Relaxed structures from a DFT study of Be on Al's site at the Al core of the 90° Shockley partial in AlAs (F-43m)

They can include metastable forms and reference structures, such as a clean host or a free molecule. Learned potentials proposed many of the starting structures, and made any amorphous part.

The defect in the dipole's cell (Al287As288Be, charge +3), relaxed in r2SCAN:
576
Lattice="19.6482 -19.728 0.0167 22.0094 19.728 -0.0284 0 0 16.0645" pbc="T T T"
As 10.989 -10.276 0.013
As 17.977 -10.27 0.006
Al 20.299 -9.451 0.004
Al 27.209 -9.456 0.003
As 20.338 -6.988 0.013
As 27.229 -7.004 0.011
Al 15.712 -6.154 0.009
Al 22.658 -6.162 0.01
Al 29.537 -6.212 0.029
As 15.837 -3.69 0.013
As 22.787 -3.699 0.011
As 29.603 -3.747 0.022
Al 18.204 -2.872 0.017
Al 25.111 -2.866 0
As 18.527 -0.423 0.028
Al 20.869 0.423 0.002
As 35.479 2.831 0
As 21.188 2.871 0.009
As 14.421 3.022 0.014
Al 23.523 3.71 0.001
Al 16.712 3.771 0.019
As 30.652 6.109 0.033
As 16.76 6.208 0.02
As 23.634 6.168 0.003
Al 12.174 7.02 -0.003
Al 19.062 7.009 0.009
Al 25.965 6.98 0.003
Al 32.989 6.96 -0.004
As 12.16 9.447 0
As 25.999 9.445 -0.005
As 19.07 9.458 0.01
Al 14.466 10.234 0.036
Al 21.372 10.282 -0.005
Al 28.325 10.262 0.002
As 21.325 12.742 -0.014
As 28.297 12.733 -0.022
Al 16.725 13.489 -0.003
Al 30.636 3.627 0.096
As 14.432 12.675 0.078
Al 31.92 -3.018 0.231
Al 13.982 0.632 0.292
As 32.478 -0.609 0.74
Al 11.654 0.686 1.419
As 34.781 -0.616 1.739
As 12.245 -3.565 1.908
As 28.844 -0.475 1.945
As 6.922 -0.429 1.916
Al 4.541 0.424 1.948
Al 24.359 0.425 1.943
Al 39.34 0.433 1.941
As 11.008 2.994 1.925
Al 6.484 3.773 1.927
As 22.029 19.309 1.933
As 16.988 -16.844 1.995
Al 19.298 -16.014 1.992
As 19.178 -13.559 2.003
As 26.073 -13.522 1.991
Al 14.478 -12.765 2.011
Al 21.484 -12.734 1.999
As 14.475 -10.28 2.011
As 21.453 -10.278 2.008
As 28.341 -10.271 2.014
Al 16.811 -9.451 2.016
Al 23.758 -9.45 2.008
Al 30.655 -9.509 2.021
Al 9.826 -9.421 2.022
As 30.643 -7.081 2.023
As 16.852 -6.978 2.028
As 23.788 -6.995 2.014
As 9.838 -6.921 2.002
Al 19.192 -6.163 2.022
Al 26.096 -6.184 2.013
Al 12.184 -6.075 1.973
As 5.01 -3.705 1.998
As 19.322 -3.699 2.033
As 26.192 -3.724 2.008
Al 35.15 -3.047 2.014
Al 7.335 -2.892 2.003
Al 21.667 -2.864 2.016
Al 28.499 -2.933 2.02
Al 14.697 -2.839 2.011
As 22 -0.413 2.001
As 4.234 2.874 1.971
As 17.763 2.87 2.03
As 24.69 2.873 1.998
Al 34.2 3.582 2.012
Al 20.075 3.706 2.023
Al 27.059 3.675 2.003
Al 13.278 3.855 1.987
As 27.14 6.144 2.007
As 34.151 6.078 1.995
As 20.177 6.162 2.018
As 13.311 6.271 2.021
Al 29.485 6.95 2.044
Al 8.717 7.026 1.981
Al 15.627 7.015 2.028
Al 22.49 6.995 2.012
As 15.621 9.45 2.04
As 29.513 9.438 2.012
As 22.519 9.456 2.006
Al 17.92 10.264 2.019
Al 24.836 10.274 2.002
As 17.873 12.715 2.015
As 24.801 12.74 1.989
Al 20.163 13.551 1.996
Al 27.119 13.555 1.987
As 20.045 16.011 1.976
Al 22.33 16.849 1.962
Al 32.935 -6.3 2.128
As 15.196 -0.427 2.13
Al 17.502 0.418 2.076
As 31.767 2.779 2.151
As 32.89 -3.866 2.268
Al 31.077 0.411 2.475
As 11.542 -0.339 3.776
As 38.128 -0.422 3.891
Al 27.693 0.413 3.901
Al 35.744 0.418 3.871
Al 7.549 0.646 3.949
Al 9.936 3.793 3.944
As 20.451 -16.852 4.001
Al 22.739 -16.013 3.999
As 15.68 -13.565 4.013
As 22.631 -13.564 4.009
Al 18.006 -12.739 4.01
Al 24.919 -12.729 4.008
As 10.99 -10.283 4.025
As 17.98 -10.277 4.018
As 24.886 -10.286 4.018
Al 20.302 -9.456 4.018
Al 27.186 -9.483 4.019
Al 13.314 -9.415 4.013
As 20.341 -6.995 4.024
As 27.184 -7.049 4.024
As 13.336 -6.918 4.002
Al 29.499 -6.333 4.03
Al 22.659 -6.168 4.022
Al 8.67 -6.069 4.013
Al 15.697 -6.134 4.037
As 29.488 -3.917 4.012
As 36.287 -3.769 4.043
As 22.782 -3.708 4.021
As 8.686 -3.542 3.994
Al 3.79 -2.894 3.999
Al 18.184 -2.859 4.041
Al 25.101 -2.882 4.014
Al 11.132 -2.795 3.965
As 3.464 -0.432 3.965
As 25.387 -0.426 3.985
Al 1.127 0.425 3.967
Al 20.903 0.421 4.042
As 28.211 2.835 4.034
As 14.312 2.886 3.989
As 21.206 2.871 4.025
As 35.46 2.859 3.998
As 7.624 3.026 3.976
Al 16.635 3.7 4.027
Al 23.539 3.706 4.011
Al 37.801 3.702 3.971
As 9.867 6.223 3.988
As 16.724 6.155 4.034
As 23.647 6.169 4.014
Al 12.166 7.038 4.024
Al 19.035 6.977 4.024
Al 25.977 6.99 4.013
Al 32.99 6.95 4.01
As 19.057 9.432 4.022
As 12.151 9.465 4.028
As 26.018 9.463 4.007
Al 21.36 10.267 4.014
Al 28.348 10.294 4.013
As 21.317 12.728 4.004
As 28.348 12.784 3.993
Al 16.725 13.503 4.032
Al 23.621 13.549 3.995
As 23.499 16.011 3.975
Al 18.884 16.852 3.974
As 15.795 -3.661 4.059
As 18.547 -0.413 4.106
Al 13.999 0.432 4.077
Al 30.622 3.621 4.147
As 30.647 6.103 4.076
Al 14.471 10.219 4.055
As 14.449 12.651 4.095
Al 31.699 -3.041 4.271
As 31.181 -0.624 4.804
As 28.869 -0.621 5.782
As 34.811 -0.48 5.913
Al 39.299 0.423 5.911
Al 10.974 0.659 5.878
As 22.006 19.31 5.932
As 16.965 -16.851 6.009
Al 19.282 -16.021 6.01
As 19.168 -13.564 6.021
As 26.074 -13.518 6.022
Al 14.513 -12.725 6.023
Al 21.476 -12.74 6.022
As 14.49 -10.251 6.019
As 21.444 -10.284 6.029
As 28.342 -10.264 6.026
Al 23.75 -9.461 6.028
Al 9.825 -9.426 6.034
Al 16.825 -9.444 6.026
As 16.865 -6.979 6.03
As 23.773 -7.009 6.034
As 9.834 -6.926 6.026
Al 19.202 -6.164 6.033
Al 26.082 -6.215 6.036
Al 12.179 -6.088 6.026
As 26.153 -3.764 6.031
As 5.014 -3.705 6.002
As 19.333 -3.705 6.037
As 12.233 -3.584 6.032
Al 28.463 -3.04 6.01
Al 7.337 -2.884 5.984
Al 21.674 -2.869 6.032
Al 35.127 -2.943 6.032
As 6.913 -0.417 5.995
As 22.012 -0.42 6.044
Al 4.537 0.431 5.977
Al 24.339 0.436 6.014
As 4.238 2.879 5.989
As 17.741 2.87 6.038
As 24.674 2.882 6.027
As 11.014 3.038 6.002
Al 20.066 3.698 6.028
Al 27.03 3.698 6.02
Al 34.279 3.694 6.042
Al 6.488 3.776 6.027
Al 13.341 3.798 6.021
As 13.306 6.226 6.024
As 20.174 6.158 6.031
As 27.13 6.161 6.027
As 34.199 6.158 6.016
Al 8.718 7.03 5.997
Al 15.62 7 6.045
Al 22.489 6.988 6.022
As 22.52 9.451 6.02
As 29.508 9.451 6.028
Al 17.919 10.248 6.031
Al 24.838 10.27 6.015
As 17.88 12.695 6.028
As 24.803 12.737 6.002
Al 20.162 13.553 6.01
Al 27.121 13.553 5.997
As 20.04 16.016 5.986
Al 22.326 16.852 5.98
Al 30.651 -9.486 6.054
As 30.642 -7.055 6.06
Al 32.945 -6.292 6.114
Al 14.65 -2.804 6.079
Al 17.348 0.432 6.09
Al 29.473 6.97 6.061
As 15.617 9.437 6.061
As 32.909 -3.854 6.197
As 14.922 -0.341 6.206
As 31.947 2.833 6.169
Al 32.596 0.455 6.482
As 10.196 -0.453 7.864
Al 27.933 0.418 7.917
Al 35.965 0.397 7.875
As 20.45 -16.854 8.013
Al 22.741 -16.017 8.023
As 15.682 -13.558 8.033
As 22.639 -13.562 8.025
Al 18.006 -12.734 8.033
Al 24.925 -12.71 8.033
As 10.989 -10.276 8.045
As 17.977 -10.27 8.038
As 24.903 -10.263 8.036
Al 20.299 -9.451 8.038
Al 27.209 -9.456 8.039
Al 13.32 -9.432 8.032
As 20.338 -6.988 8.045
As 27.229 -7.004 8.044
As 13.358 -6.948 8.019
Al 8.606 -6.154 8.036
Al 15.712 -6.154 8.039
Al 22.658 -6.162 8.042
As 36.28 -3.792 8.02
As 8.517 -3.681 8.03
As 15.836 -3.689 8.043
As 22.787 -3.699 8.043
Al 3.812 -2.885 8.019
Al 10.856 -2.865 7.972
Al 18.204 -2.871 8.047
Al 25.111 -2.866 8.032
As 3.474 -0.427 7.995
As 25.546 -0.42 7.961
As 38.273 -0.433 7.954
Al 1.115 0.421 7.982
Al 20.869 0.423 8.031
Al 7.923 0.49 8.042
As 35.479 2.831 8.032
As 7.643 2.926 8.002
As 21.188 2.872 8.04
As 28.242 2.856 8.006
Al 23.523 3.71 8.033
Al 37.803 3.708 8.004
Al 9.879 3.842 8.016
As 23.634 6.168 8.035
As 9.863 6.259 8.005
Al 12.175 7.021 8.034
Al 19.062 7.009 8.042
Al 25.965 6.98 8.036
Al 32.989 6.96 8.028
As 12.16 9.448 8.034
As 25.999 9.446 8.028
As 19.071 9.458 8.043
Al 21.372 10.283 8.029
Al 28.326 10.262 8.036
As 21.325 12.743 8.019
As 28.297 12.734 8.015
Al 16.725 13.49 8.03
Al 23.631 13.56 8.011
As 23.514 16.023 7.99
Al 18.886 16.831 7.999
Al 29.537 -6.212 8.062
As 29.603 -3.747 8.055
As 18.527 -0.423 8.054
As 14.423 3.024 8.051
Al 30.636 3.627 8.128
Al 16.712 3.773 8.054
As 30.652 6.109 8.066
As 16.761 6.209 8.055
Al 14.467 10.235 8.07
As 14.433 12.676 8.111
Al 31.92 -3.018 8.263
Al 13.977 0.634 8.334
As 32.478 -0.61 8.772
Al 11.652 0.681 9.475
As 34.781 -0.617 9.771
As 12.25 -3.57 9.942
As 16.988 -16.844 10.028
Al 19.298 -16.014 10.027
As 19.178 -13.558 10.035
As 26.074 -13.537 10.03
Al 14.478 -12.765 10.043
Al 21.485 -12.735 10.035
As 14.475 -10.28 10.043
As 21.452 -10.278 10.041
As 28.341 -10.274 10.048
Al 16.811 -9.45 10.048
Al 23.757 -9.449 10.043
As 23.788 -6.994 10.047
As 9.841 -6.924 10.039
Al 26.095 -6.183 10.046
Al 12.185 -6.076 10.005
As 5.021 -3.691 10.036
As 26.192 -3.723 10.041
Al 35.15 -3.047 10.046
Al 21.665 -2.863 10.047
Al 14.699 -2.838 10.042
As 28.843 -0.475 9.977
As 21.999 -0.412 10.031
Al 4.602 0.416 10.002
Al 24.359 0.426 9.974
Al 39.338 0.433 9.974
As 4.241 2.867 10.003
As 24.69 2.873 10.03
As 11.005 2.989 9.97
Al 34.2 3.581 10.044
Al 6.503 3.749 10.021
Al 27.059 3.675 10.036
Al 13.272 3.851 10.026
As 27.14 6.144 10.04
As 34.151 6.078 10.026
Al 8.711 7.022 10.022
Al 22.491 6.996 10.045
As 29.513 9.438 10.045
As 22.521 9.458 10.039
Al 24.838 10.279 10.035
As 17.872 12.714 10.048
As 24.806 12.745 10.022
Al 20.162 13.551 10.029
Al 27.124 13.569 10.023
As 20.044 16.01 10.008
Al 22.329 16.849 9.997
As 22.024 19.308 9.97
Al 30.653 -9.511 10.055
Al 9.827 -9.423 10.056
As 30.642 -7.083 10.056
As 16.851 -6.977 10.059
Al 19.192 -6.162 10.054
As 19.321 -3.697 10.064
Al 28.499 -2.933 10.053
Al 7.33 -2.815 10.06
As 6.979 -0.358 10.104
Al 17.508 0.417 10.104
As 17.765 2.87 10.063
Al 20.076 3.706 10.056
As 20.179 6.163 10.051
As 13.31 6.267 10.056
Al 15.625 7.013 10.062
Al 29.485 6.95 10.077
As 15.62 9.448 10.073
Al 17.919 10.264 10.052
Al 32.934 -6.301 10.161
As 15.207 -0.429 10.157
As 31.767 2.779 10.183
As 32.89 -3.866 10.301
Al 31.076 0.41 10.507
As 11.591 -0.351 11.809
As 38.125 -0.423 11.923
Al 27.692 0.413 11.933
Al 35.742 0.418 11.904
As 20.452 -16.852 12.033
Al 22.745 -16.022 12.03
As 15.68 -13.564 12.045
As 22.633 -13.569 12.041
Al 18.005 -12.739 12.043
Al 24.922 -12.731 12.04
As 24.885 -10.286 12.05
Al 13.314 -9.415 12.045
As 13.337 -6.919 12.035
Al 8.671 -6.056 12.045
As 29.488 -3.917 12.044
As 8.69 -3.539 12.026
Al 3.789 -2.881 12.03
Al 25.1 -2.881 12.046
Al 11.131 -2.795 11.996
As 3.463 -0.426 11.996
As 25.386 -0.425 12.017
Al 1.134 0.425 11.999
Be 7.446 0.681 11.985
As 7.605 2.865 12.009
As 14.316 2.878 12.021
As 35.459 2.859 12.03
Al 9.858 3.749 11.974
Al 23.54 3.707 12.043
Al 37.8 3.702 12.003
As 9.853 6.193 12.019
As 23.648 6.17 12.047
Al 32.99 6.949 12.042
Al 25.978 6.992 12.045
As 26.02 9.465 12.039
Al 21.36 10.268 12.047
Al 28.349 10.298 12.045
As 21.318 12.728 12.036
As 28.351 12.788 12.025
Al 23.622 13.552 12.027
As 23.5 16.012 12.007
Al 18.882 16.851 12.006
As 10.991 -10.286 12.058
As 17.979 -10.276 12.05
Al 20.301 -9.455 12.05
Al 27.184 -9.483 12.051
As 20.34 -6.994 12.056
As 27.183 -7.049 12.056
Al 29.498 -6.334 12.063
Al 22.657 -6.166 12.054
Al 15.697 -6.133 12.069
As 36.285 -3.772 12.075
As 15.796 -3.661 12.091
As 22.78 -3.706 12.053
Al 18.184 -2.859 12.073
As 18.55 -0.413 12.138
Al 14.011 0.419 12.111
Al 20.904 0.421 12.074
As 28.21 2.835 12.066
As 21.207 2.872 12.058
Al 16.634 3.698 12.059
As 30.647 6.103 12.108
As 16.725 6.153 12.066
Al 12.15 7.021 12.056
Al 19.034 6.977 12.056
As 19.057 9.432 12.054
As 12.145 9.452 12.061
Al 14.465 10.213 12.087
As 14.446 12.646 12.127
Al 16.722 13.5 12.064
Al 30.621 3.621 12.179
Al 31.699 -3.041 12.304
As 31.181 -0.624 12.836
As 28.869 -0.621 13.813
As 34.81 -0.48 13.946
As 6.963 -0.354 13.873
Al 39.297 0.423 13.942
Al 10.932 0.657 13.877
As 16.965 -16.851 14.041
Al 19.282 -16.021 14.039
As 26.074 -13.532 14.047
Al 21.477 -12.741 14.049
As 5.023 -3.693 14.028
Al 28.462 -3.04 14.042
Al 7.332 -2.812 13.99
Al 4.593 0.423 13.986
Al 24.339 0.437 14.047
As 4.242 2.873 14.019
As 11.002 3.035 14.022
Al 6.504 3.755 13.997
Al 13.329 3.788 14.046
As 34.199 6.157 14.049
Al 8.712 7.026 14.018
Al 24.84 10.274 14.046
As 24.807 12.741 14.033
Al 20.161 13.552 14.041
Al 27.126 13.566 14.026
As 20.038 16.015 14.018
Al 22.324 16.852 14.01
As 22.001 19.31 13.959
As 19.168 -13.564 14.053
Al 14.513 -12.725 14.056
As 14.49 -10.251 14.052
As 21.444 -10.285 14.06
As 28.341 -10.267 14.056
Al 23.749 -9.459 14.058
Al 30.649 -9.489 14.084
Al 9.827 -9.428 14.065
Al 16.825 -9.443 14.059
As 30.641 -7.057 14.091
As 16.865 -6.978 14.064
As 23.772 -7.007 14.065
As 9.836 -6.93 14.053
Al 32.944 -6.293 14.146
Al 19.202 -6.164 14.066
Al 26.081 -6.214 14.067
Al 12.18 -6.088 14.058
As 26.153 -3.764 14.063
As 19.332 -3.704 14.07
As 12.236 -3.585 14.064
Al 21.673 -2.869 14.066
Al 35.127 -2.943 14.064
Al 14.653 -2.805 14.113
As 22.011 -0.42 14.078
Al 17.355 0.429 14.125
As 17.743 2.869 14.07
As 24.674 2.882 14.059
Al 20.068 3.698 14.06
Al 27.03 3.698 14.053
Al 34.279 3.693 14.074
As 13.302 6.217 14.054
As 20.175 6.158 14.063
As 27.13 6.161 14.059
Al 15.615 6.996 14.075
Al 22.49 6.989 14.054
Al 29.473 6.971 14.092
As 15.614 9.434 14.092
As 22.522 9.452 14.052
As 29.508 9.451 14.059
Al 17.917 10.246 14.063
As 17.878 12.693 14.059
As 32.909 -3.855 14.229
As 14.938 -0.345 14.241
As 31.947 2.833 14.201
Al 32.596 0.455 14.515
As 10.191 -0.451 15.887
Al 27.934 0.418 15.95
Al 35.965 0.397 15.907
Al 7.912 0.49 15.936
As 20.449 -16.854 16.044
Al 22.741 -16.017 16.036
Al 24.925 -12.709 16.048
As 8.515 -3.683 16.028
Al 3.811 -2.885 16.037
Al 10.853 -2.863 15.998
As 3.473 -0.427 15.995
As 25.547 -0.42 15.994
As 38.273 -0.434 15.986
Al 1.115 0.421 16.003
As 7.638 2.926 16.011
As 28.242 2.856 16.038
Al 37.803 3.708 16.036
Al 9.874 3.843 16.033
As 9.861 6.259 16.031
Al 23.631 13.56 16.04
As 23.513 16.023 16.019
Al 18.886 16.831 16.031
As 15.682 -13.558 16.066
As 22.639 -13.563 16.056
Al 18.006 -12.734 16.064
As 24.903 -10.263 16.064
Al 13.32 -9.432 16.065
As 13.357 -6.948 16.053
Al 8.605 -6.155 16.056
As 36.28 -3.793 16.053
